crystal  system  theory  remark  total energy of the corresponding bulk phase relative to the bulk m-phase (P21/c) [meV per cation]
cubic-derived (Fm-3m) ZrO₂ (111) film with 5 layers of metal ions and vacuum on both sides  45 Å² surface cell, 2 O swapped for NH on each of the top and bottom faces  one-shot HSE06 on r2SCAN+rVV10 orbitals and geometries  not checked against measurements  174.4